Computed values

BiSbS₃, nanosheet, isotropic in-plane strain of +1.6%
functional: optB88-vdW
remark: doubtful
electron affinity: 5.8 eV

Bi2Sb2Te3Se3, sheet
functional: PBEsol
electron affinity: 5.0 eV

TiSeTe, nanosheet
functional: HSE06
remark: doubtful
electron affinity: 4.9 eV

CoCl₂, nanosheet, in-plane uniaxial ε = +1%, ⊥ shortest lattice translation
functional: r2SCAN
electron affinity: 5.4 eV